Simulation summary

We ran PBE0-D3(BJ)//ωB97X-D3(BJ) on the process CF$_2$ClI(g) + e⁻ → CFClI(g) + F⁺(g) + 2e⁻ and found that its 0 K thermochemical limit for the reaction is 22.08 eV.
We ran r2SCAN-D4//ωB97X-D3(BJ) on electron-attachment-induced OH loss from gas-phase ZrCl$_2$(OH) giving ZrCl$_2$⁻ (remark: not checked against measurements) and found that its 0 K thermochemical limit for the reaction is 4.26 eV.
We ran ωB97M-V//ωB97X-D3(BJ) on the gas-phase dissociative electron attachment e⁻ + In(tBu)3 → In(tBu)2⁻ + tBu (remark: not checked against measurements) and found that its 0 K thermochemical limit for the reaction is 0.69 eV.
When the gas-phase dissociative ionization e⁻ + TeH(iPr) → TeH + iPr⁺ + 2 e⁻ is calculated with PBE0-D3(BJ)//ωB97X-D3(BJ) (remark: not checked against measurements), the 0 K thermochemical limit for the reaction is 9.37 eV.
When neutral loss of OH on electron ionization of gaseous SnCl$_3$(OH) (products: SnCl$_3$⁺ + OH + 2 e⁻) is calculated with CCSD(T)//ωB97X-D3(BJ) (remark: not checked against measurements), the 0 K thermochemical limit for the reaction is 12.36 eV.
We ran r2SCAN-D4//ωB97X-D3(BJ) on the dissociation of an isolated NbOCl$_2$ molecule into NbOCl and Cl⁻ upon capture of a free electron (remark: not checked against measurements) and found that its 0 K thermochemical limit for the reaction is 1.33 eV.
When the gas-phase dissociative ionization e⁻ + VEtCl3 → VEtCl2 + Cl⁺ + 2 e⁻ is calculated with B2GP-PLYP-D3(BJ)//ωB97X-D3(BJ) (remark: not checked against measurements; spin-contaminated), the 0 K thermochemical limit for the reaction is 16.22 eV.
We ran CCSD(T)//ωB97X-D3(BJ) on the gas-phase dissociative electron attachment e⁻ + SiMe3(SH) → SiMe3⁻ + SH (remark: not checked against measurements) and found that its 0 K thermochemical limit for the reaction is 3.12 eV.
When the gas-phase dissociative ionization e⁻ + CHFClBr → CFClBr + H⁺ + 2 e⁻ is calculated with CCSD(T)//ωB97X-D3(BJ), the 0 K thermochemical limit for the reaction is 17.73 eV.
When the gas-phase dissociative ionization e⁻ + TiF4(NMe3) → TiF3(NMe3) + F⁺ + 2 e⁻ is calculated with r2SCAN-D4//ωB97X-D3(BJ) (remark: not checked against measurements), the 0 K thermochemical limit for the reaction is 23.38 eV.
We ran r2SCAN-D4//ωB97X-D3(BJ) on the gas-phase dissociative electron attachment e⁻ + BH(OMe) → B(OMe) + H⁻ (remark: not checked against measurements) and found that its 0 K thermochemical limit for the reaction is 1.95 eV.
We ran r2SCAN-D4//ωB97X-D3(BJ) on the gas-phase ion-pair formation e⁻ + MoCl2(OEt) → MoCl(OEt)⁺ + Cl⁻ + e⁻ (remark: not checked against measurements) and found that its 0 K thermochemical limit for the reaction is 7.91 eV.
We ran ωB97M-V//ωB97X-D3(BJ) on the gas-phase dissociative ionization e⁻ + GaBr3(PMe3) → GaBr3 + PMe3⁺ + 2 e⁻ (remark: not checked against measurements) and found that its 0 K thermochemical limit for the reaction is 9.29 eV.
When the gas-phase dissociative electron attachment e⁻ + InF2Br → InF2⁻ + Br is calculated with ωB97M-V//ωB97X-D3(BJ) (remark: not checked against measurements), the 0 K thermochemical limit for the reaction is -0.10 eV.
When the gas-phase ion-pair formation e⁻ + SiMe2Br2 → SiMeBr2⁺ + CH3⁻ + e⁻ is calculated with B2GP-PLYP-D3(BJ)//ωB97X-D3(BJ) (remark: not checked against measurements), the 0 K thermochemical limit for the reaction is 10.96 eV.
When the gas-phase dissociative ionization e⁻ + SiH2Et2 → SiHEt2⁺ + H + 2 e⁻ is calculated with CCSD(T)//ωB97X-D3(BJ) (remark: not checked against measurements), the 0 K thermochemical limit for the reaction is 10.51 eV.
When the gas-phase ion-pair formation e⁻ + ZnEt(NMe2) → Zn(NMe2)⁻ + C2H5⁺ + e⁻ is calculated with B2GP-PLYP-D3(BJ)//ωB97X-D3(BJ) (remark: not checked against measurements), the 0 K thermochemical limit for the reaction is 9.65 eV.
We ran ωB97M-V//ωB97X-D3(BJ) on the process (SiF$_3$)$_2$O(g) + e⁻ → SiF$_3$OSiF$_2$(g) + F⁺(g) + 2e⁻ (parent molecule: hexafluorodisiloxane) (remark: not checked against measurements) and found that its 0 K thermochemical limit for the reaction is 24.47 eV.
We ran ωB97M-V//ωB97X-D3(BJ) on gas-phase AlCl2⁺ production via e⁻ + Al(SiCl3)Cl2 → AlCl2⁺ + SiCl3 + 2e⁻ (remark: not checked against measurements) and found that its 0 K thermochemical limit for the reaction is 10.79 eV.
We ran B2GP-PLYP-D3(BJ)//ωB97X-D3(BJ) on electron-attachment-induced OH loss from gas-phase GaF(OH)$_2$ giving GaF(OH)⁻ (remark: not checked against measurements) and found that its 0 K thermochemical limit for the reaction is 1.86 eV.
When the gas-phase DI channel e⁻ + RuOBr$_4$ → 2e⁻ + RuBr$_4$⁺ + O is calculated with PBE0-D3(BJ)//ωB97X-D3(BJ) (remark: not checked against measurements), the 0 K thermochemical limit for the reaction is 12.05 eV.
When the gas-phase dissociative ionization e⁻ + Ga(OiPr)2 → Ga(OiPr)⁺ + OiPr + 2 e⁻ is calculated with r2SCAN-D4//ωB97X-D3(BJ) (remark: not checked against measurements), the 0 K thermochemical limit for the reaction is 10.30 eV.
We ran r2SCAN-D4//ωB97X-D3(BJ) on neutral loss of C$_6$H$_6$ on electron ionization of gaseous Mo(C$_6$H$_6$)(CO) (products: Mo(CO)⁺ + C$_6$H$_6$ + 2 e⁻) (remark: not checked against measurements) and found that its 0 K thermochemical limit for the reaction is 9.11 eV.
When the gas-phase ion-pair formation e⁻ + In(O)H → InH⁺ + O⁻ + e⁻ is calculated with B2GP-PLYP-D3(BJ)//ωB97X-D3(BJ) (remark: not checked against measurements), the 0 K thermochemical limit for the reaction is 10.00 eV.
We ran B2GP-PLYP-D3(BJ)//ωB97X-D3(BJ) on the gas-phase dissociative ionization e⁻ + AlBr3(SMe2) → AlBr3⁺ + Me2S + 2 e⁻ (remark: not checked against measurements) and found that its 0 K thermochemical limit for the reaction is 11.71 eV.
We ran PBE0-D3(BJ)//ωB97X-D3(BJ) on the gas-phase dissociative electron attachment e⁻ + InMe2(NCO) → InMe(NCO)⁻ + CH3 (remark: not checked against measurements) and found that its 0 K thermochemical limit for the reaction is 0.45 eV.
When the gas-phase dissociative ionization e⁻ + GaH2(OtBu) → GaH2⁺ + OtBu + 2 e⁻ is calculated with B2GP-PLYP-D3(BJ)//ωB97X-D3(BJ) (remark: not checked against measurements), the 0 K thermochemical limit for the reaction is 11.14 eV.
When the gas-phase dissociative electron attachment e⁻ + Hf(SiMe3)(OMe)3 → Hf(OMe)3⁻ + SiMe3 is calculated with r2SCAN-D4//ωB97X-D3(BJ) (remark: not checked against measurements), the 0 K thermochemical limit for the reaction is 2.36 eV.
We ran r2SCAN-D4//ωB97X-D3(BJ) on the gas-phase dissociative ionization e⁻ + nBuOH → CH3CH2CH2CHOH⁺ + H + 2 e⁻ (parent molecule: 1-butanol) and found that its 0 K thermochemical limit for the reaction is 10.30 eV.
We ran B2GP-PLYP-D3(BJ)//ωB97X-D3(BJ) on the dissociative attachment process e + NbO(OH)2 → O⁻ + Nb(OH)2 in the gas phase (remark: not checked against measurements) and found that its 0 K thermochemical limit for the reaction is 6.04 eV.
We ran r2SCAN-D4//ωB97X-D3(BJ) on the process PH$_2$I(g) + e⁻ → PHI(g) + H⁺(g) + 2e⁻ (remark: not checked against measurements) and found that its 0 K thermochemical limit for the reaction is 16.71 eV.
We ran PBE0-D3(BJ)//ωB97X-D3(BJ) on the gas-phase dissociative ionization e⁻ + SnCl2(NMe3) → SnCl(NMe3) + Cl⁺ + 2 e⁻ (remark: not checked against measurements) and found that its 0 K thermochemical limit for the reaction is 17.10 eV.